Simulation summary

1. cubic LiPdGa2 in Fm-3m, r2SCAN-relaxed structure: r2SCAN + Boltzmann transport with a constant mean free path (remark: this method missed its lab check) weak-field ordinary Hall coefficient at 295 K 1.33 ×10⁻¹⁰ m³/C
2. gas-phase dissociative electron attachment e⁻ + TiCp(OMe) → Ti(OMe)⁻ + Cp: B2GP-PLYP-D3(BJ)//ωB97X-D3(BJ) (remark: not checked against measurements) 0 K thermochemical threshold energy 4.03 eV
3. gas-phase DEA pathway from NBr3 to Br plus a NBr2⁻ ion consisting of weakly bound subunits: B2GP-PLYP-D3(BJ)//ωB97X-D3(BJ) (remark: not checked against measurements) 0 K thermochemical threshold energy -1.13 eV
4. β-Si3N4(0001) slab terminated by 6.0 NH2 and 6.0 NH per square nanometer of surface, I atom (bonded to Ti; accepting an H bond from N; one of 4 alike) of intact adsorbed TiI4, 0.67 nm⁻² coverage: PBEsol ΔSCF on r2SCAN+rVV10 geometries (remark: its lab check passed, but had no case like this; a bond of the surface opens) I 3d5/2 core-level binding energy (CLBE, from the surface's pre-adsorption vacuum level, aligned to one measured peak) 622.62 eV
5. aqueous Si–N bond cleavage by H3PO4 at a SiF-NH corner site of the Si4(NH)6 cage model of silicon nitride (other corners H-terminated), plus 3 explicit H2O, etchant conc. 1 M, proceeding associatively: r2SCAN-D4/SMD//B3LYP-D4 (remark: this method missed its lab check; ωB97M-V's Si-N barriers are far below those from measured etch rates) effective activation Gibbs energy at 25 °C (maximum rise above the lowest preceding minimum, reactants included) 24.2 kJ mol⁻¹, log10 of the per-bond transition state theory rate in s⁻¹ at 25 °C in 1 M etchant 8.6
6. clean Mo(110) surface, reaction [C2H5O]* + Mo(NtBu)2(NMe2)2 → NMe2* + [C2H5O]Mo(NtBu)2(NMe2) (Mo(NtBu)2(NMe2)2 = bis(tert-butylimido)bis(dimethylamido)molybdenum) at a full inhibitor layer of ethanol (bound by EtOH → C2H5O* + ½ H2; 5.9 per nm²), A = 1.54 nm², P = 10 Pa: transition-state theory on optB88-vdW//r2SCAN+rVV10 (remark: not checked against measurements; from a constrained structure, not a true saddle; with estimated vibrations) Arrhenius activation energy of the surface reaction starting from the adsorbed state at 250 °C 1.78 eV, log10[k(250 °C)/s⁻¹] for the adsorbed precursor state reacting -7.6, log10(k_rev/s⁻¹) at 250 °C 5.9, log10 of the reaction probability per impingement at T = 250 °C -18.9
7. cubic Ag in Fm-3m, impurity-diffusion jump of one antimony atom into a neighboring silver vacancy, hop length 2.9 Å, hop vector (0, 0.5, 0.5) in units of the lattice vectors a, b, c: r²SCAN (remark: not checked against measurements) forward hop barrier 0.49 eV
8. amorphous phase of In-Ga-Zn-O with 3:1:1 cation stoichiometry, Ga atom (bonded to 4 O; 3.32 Å from the defect) at an O vacancy holding one H (charge +1; as H on metal; the missing O was bonded to 2 In and 1 Ga; nearest metals Ga at 1.6 Å, In at 2.2 Å, In at 2.6 Å, In at 3.2 Å and In at 3.6 Å): HSE06 on r2SCAN geometries (remark: such values missed their lab check; a learned potential made the glass; the sign means little, as η is near 1) ⁷¹Ga C_Q -13.9 MHz
9. Si0.5Ge0.5(100)-(2×1), with one H on each dimer atom, Mo atom (in ClMoO2; bonded to 2 O and Cl, and to Si of the surface) of the adsorbed product of the step Si-H* + MoO2Cl2 → Si-MoO2Cl* + HCl, coverage 0.82 per nm²: r2SCAN+rVV10 (remark: one random arrangement of the alloy; the product may have lower forms) shortest Mo–O bond 1.68 Å, longest Mo–O bond length 1.69 Å, d_Mo-Cl 2.27 Å, adsorbate–surface Mo–Si bond length 2.54 Å, z − z(top heavy atom of the adsorbate-free surface) 2.0 Å
10. bare Ru(0001) versus amorphous HfO2 with 6.7 OH per nm², initial uptake of tetrakis(dimethylamido)hafnium after the inhibitor butylphosphonic acid (100 Pa; a layer with a one-molecule gap in each cell wherever it stays), precursor at 10 Pa: transition-state theory on r2SCAN+rVV10 (no better than guessing on published processes) (remark: this method missed its lab check on sticking probabilities; first steps on ideal surfaces, not a film's selectivity; one patch of a glass that a learned potential made; the limits are for a further step that takes 1 s or no time; this approach missed its lab check on selectivity; uptake on HfO2 may be too high; uptake on Ru(0001) may be too low) lower limit of log10 of the uptake-rate ratio Ru(0001)/HfO2 at 150 °C -49.7, lower limit of log10 of the uptake-rate ratio Ru(0001)/HfO2 at 250 °C -41.3, upper bound of log_10(r_Ru(0001)/r_HfO2), r = uptake rate, at 150 °C -16.9, upper bound of log_10(r_Ru(0001)/r_HfO2), r = uptake rate, at 250 °C -14.8
11. bare RuAl(110) surface, Ti atom (bonded to 4 F, and to Ru of the surface) of intact adsorbed TiF4, 1.00 nm⁻² coverage: r2SCAN ΔSCF on r2SCAN+rVV10 geometries (remark: not checked against measurements; less sure for a transition metal in a compound) Ti 2p3/2 binding energy shift relative to Ti bonded to 4 F in gas-phase TiF4, with the work function of the adsorbate-free surface added -7.01 eV, initial-state (IS) shift of the Ti 2p3/2 core-electron binding energy from that of Ti attached to 4 F in gaseous TiF4, corrected by adding the adsorbate-free surface's work function -1.97 eV, Ti 2p3/2 binding-energy shift due to final-state effects, relative to titanium bonded to 4 fluorine atoms in gaseous TiF4, after adding the work function of the surface without adsorbates -5.04 eV
12. isolated system of one neutral manganese atom and one neutral copper atom, head-on impact, CM-frame energies, lowest electronic state obtained: scalar-relativistic CCSD(T) (remark: not checked against measurements) closest-approach distance at 1 eV 1.832 Å, closest-approach distance at 3 eV 1.685 Å, closest-approach distance at 10 eV 1.454 Å, closest-approach distance at 30 eV 1.211 Å, closest-approach distance at 300 eV 0.724 Å, closest-approach distance at 3000 eV 0.3698 Å
13. Si•(Si₂Ge) dangling bond near the HfO2/SiO2/Si0.5Ge0.5(001) interface with the Si0.5Ge0.5 held to the Si in-plane lattice, 0.6 Å into the Si0.5Ge0.5 from interface 4, the lower (001) face of Si0.5Ge0.5 against SiO2, Fermi level at the VBM of Si0.5Ge0.5, against H2 molecules: HISS (remark: one site in one model; not checked against measurements) defect formation energy at charge +1, measured from the H-passivated configuration of the site 1.48 eV, defect formation energy at charge 0, measured from the H-passivated configuration of the site 1.12 eV, defect formation energy at charge -1, measured from the H-passivated configuration of the site 1.71 eV
14. hydroxylated monoclinic HfO2(-111), with 2.3 terminal OH and 2.3 bridging OH per nm², surface O atom (bonded to Hf, and to Si of the adsorbate; accepting an H bond from O; level with the adsorbate-free surface's top heavy atom) beside the adsorbed product of the step O-H* + Si(OEt)4 → O-Si(OEt)3* + EtOH, coverage 0.76 per nm²: r2SCAN+rVV10 (remark: the product may have lower forms) d_O-Hf 2.04 Å, length of the O-Si bond to the adsorbed species 1.64 Å, H-bond distance as acceptor, measured to the H on the donor O 1.95 Å
15. amorphous phase of In-Ga-Zn-O with 1:1:4 cation stoichiometry, O atom (neighbours Zn at 1.95 Å (which has 4 O), Zn at 2.09 Å (4 O), Zn at 2.12 Å (5 O), In at 2.13 Å (5 O)), sample 1, generated by quenching, no defect introduced, smeared by 1 eV, energy axis anchored to the peak position measured for ZnO: r2SCAN with half a core hole (remark: not checked against measurements; a learned potential made the glass) O K-edge XAS cross section at the maximum of the sole peak 1.41 Mb
16. ion-pair production in the gas phase (e + PH2Br → PHBr⁺ + H⁻ + e): PBE0-D3(BJ)//ωB97X-D3(BJ) (remark: not checked against measurements) 0 K thermochemical threshold energy 11.57 eV